First-principles data

ZnNi$_{2}$Ca$_{5}$ [I4/mcm, no. 140] by DFT-PBE -> volume 26.5 Å³ per atom
ZrO2 [P42/nmc] by GW (G0W0 from PBE) -> calculated lowest direct bandgap 5.645 eV [observed: ZrO2 (tetragonal, P42/nmc): smallest direct gap = 5.87 eV (film, nanostructure, 5 nm layers in Al2O3 nanolaminate, Al2O3 absorption subtracted, optical transmission and reflection)]
La$_{2}$MgO$_{4}$ [I4/mmm, no. 139] by r2SCAN+rVV10 -> directionally averaged hole effective mass (harmonic mean) 1.794 m₀
PtHfSe$_{4}$ [P2/m, no. 10], external pressure of 6 GPa by PBE+D3(BJ) -> first-shell Pt bond distance (max.) 2.589 Å, volumetric change -10.58 %
VGaCsO$_{4}$ [Imm2, no. 44] by DFT-r2SCAN -> total magnetic moment per atom 0.00 μB per atom
Na$_{3}$Cl$_{2}$Br [I4/mmm, no. 139] by SevenNet-0 (machine-learned potential) -> lowest zone-centre optic mode frequency (negative when imaginary) 58.08 cm-1
NiPd3 [Pm-3m] by DFT-PBE -> K$_{0}$ 169 GPa
LiAg2 [P2/m], +1% uniaxial strain along [010] by DFT (LDA) -> density of states within about 0.2 eV of the Fermi energy 0.253 states/eV per atom, elastic strain energy 0.254 meV per atom, uniaxial stress (tension positive) 0.604 GPa
GaBAsSb [R3m, no. 160], external pressure of 1 GPa by DFT-PBE -> density ρ 5.756 g cm⁻³, average nearest-neighbor distance 2.269 Å, average B-site bond length (4 nearest neighbors) 2.104 Å
ZrZn$_{4}$P$_{2}$As$_{2}$ [P4/mmm, no. 123] by DFT-PBEsol -> density of states within about 0.2 eV of the Fermi energy 0.184 states/eV per atom, isotropic shear modulus μ (Hill approximation) 36.93 GPa, Hill-averaged Young's modulus 96.77 GPa, elastic tensor component C$_{11}$ 144.0 GPa, elastic tensor component C$_{12}$ 48.95 GPa, elastic tensor component C$_{13}$ 52.01 GPa
W$_{3}$GeSi$_{5}$ [Fmm2, no. 42], (001) biaxial strain, ε = +1.5% by PET-MAD-S 1.6 (machine-learned potential) -> volume 13.9 Å³ per atom
Al$_{3}$NPSb [P3m1, no. 156], +1.5% axial strain in the [11$\bar{2}$0] direction by DFT (LDA) -> density of states within about 0.2 eV of the Fermi energy 0.232 states/eV per atom, elastic strain energy 0.952 meV per atom, uniaxial stress (tension positive) 1.211 GPa
TaGe [F-43m] by DFT-PBEsol -> density of states within about 0.2 eV of the Fermi energy 0.825 states/eV per atom, ⟨v$_{F}$⟩ 3.835 10⁵ m/s
Gd$_{2}$O$_{2}$Se [P$\bar{3}$m1, no. 164], -0.75% axial strain in the [0001] direction by DFT-HSE06 -> total magnetic moment per atom 2.80 μB per atom
Be12Ti [I4/mmm] by DFT-PBEsol -> density ρ 2.351 g cm⁻³, average nearest-neighbor distance 2.152 Å, lattice parameter along the a axis 7.297 Å, cell length c 4.140 Å, average Ti-site bond length (20 nearest neighbors) 2.666 Å [observed: density = 2.29 g/cm³ (polycrystal, pressed sample, 100% dense), a = 7.36, c = 4.195 Å (ThMn12 type)]
Mo$_{4}$ZrHfN$_{6}$ [P312, no. 149], (0001) biaxial strain, ε$_{∥}$ = +1%, ε$_{⊥}$ = 0 by r2SCAN+SOC -> density of states within about 0.4 eV of the Fermi energy 0.307 states/eV per atom
TaHfC$_{2}$ [Cm, no. 8] by DFT-PBE -> formation energy -0.85 eV atom⁻¹
SnAlCu$_{3}$Ag$_{3}$ [Pm, no. 6], (001) biaxial strain, ε = +3.6% by DFT-PBE -> volume 16.6 Å³ per atom
ordered PtS$_{0.5}$Te$_{0.5}$, two-dimensional (2D) nanosheet, uniaxial strain of -1% parallel to the shortest primitive vector by DFT-PBEsol -> average nearest-neighbor distance 2.448 Å, thickness between the outermost atoms 3.889 Å, d$_{min}$(Te–first shell) 2.576 Å, first-shell Te bond distance (max.) 2.577 Å, lateral strain ε$_{lat}$ (in-plane) 0.582 %
NiMnK$_{14}$O$_{9}$ [P3, no. 143] by PBE+U -> total magnetic moment per atom 0.28 μB per atom
ordered Hg$_{0.5}$Cd$_{0.5}$Se [P3m1, no. 156], external pressure of 3 GPa by DFT-HSE06 -> calculated lowest direct bandgap 0.307 eV
Pd$_{2}$Si [Fm$\bar{3}$m, no. 225], (001) biaxial strain, ε = +0.5% by PET-OMat-S (machine-learned potential) -> lowest zone-centre optic mode frequency (negative when imaginary) 180.3 cm-1
Pb3Se2Te [C2/c], -1.6% biaxial strain in the (100) plane by DFT-PBE -> lattice parameter along the a axis 7.856 Å, b-axis length 13.25 Å, cell length c 7.636 Å, density ρ 8.012 g cm⁻³, average nearest-neighbor distance 3.104 Å, d$_{min}$(Te–first shell) 3.202 Å
Hf$_{2}$SrBaO$_{6}$ [P4/mmm, no. 123], (001) biaxial strain, ε = +1.6% by vdW-DF-cx -> elastic strain energy 8.704 meV per atom, average in-plane normal stress (+ tensile, − compressive) 5.857 GPa
Ga$_{3}$PAs$_{2}$ [Cm, no. 8], +1.2% axial strain in the [001] direction by PBE+D3(BJ) -> calculated lowest direct bandgap 0.709 eV
NbY [P$\bar{6}$m2, no. 187] by DFT-PBEsol -> K$_{0}$ 87 GPa
CaMg14Nb [P-6m2], +1.6% biaxial strain in the (0001) plane by r2SCAN+D3(BJ) -> density of states within about 0.4 eV of the Fermi energy 0.561 states/eV per atom, elastic strain energy 3.621 meV per atom, average in-plane normal stress (+ tensile, − compressive) 1.540 GPa
Mo [Im-3m] by PW91 -> elastic tensor component C$_{44}$ 97.32 GPa, Hill-averaged Poisson ratio 0.306, polycrystalline P-wave velocity 6.374 km/s, aggregate shear-wave velocity V$_{S}$ 3.369 km/s, θ$_{D}$ from elastic constants 447.1 K [observed: C44 = 109 GPa (bcc, single crystal, 300 K), Poisson's ratio = 0.293 (fiber), longitudinal speed of sound = 6475 m/s (293 K), transverse speed of sound = 3350 m/s (298 K), Debye temperature = 375 K (average value)]
VRuCN [P3m1, no. 156] by PBE+SOC -> density of states within about 0.2 eV of the Fermi energy 0.527 states/eV per atom
bcc Ta by DFT-PBEsol -> lattice parameter along the a axis 3.284 Å [observed: a = 3.303 Å (body-centered cubic, 293 K)]
Al$_{2}$Ba [Fd$\bar{3}$m, no. 227] by optB88-vdW -> lowest zone-centre optic mode frequency (negative when imaginary) 88.18 cm-1
CuCo [P$\bar{6}$m2, no. 187] by WC -> density of states within about 0.2 eV of the Fermi energy 1.024 states/eV per atom, ⟨v$_{F}$⟩ 3.096 10⁵ m/s, spin polarisation near the Fermi level -65.26 %, maximum local spin moment 1.573 μ_B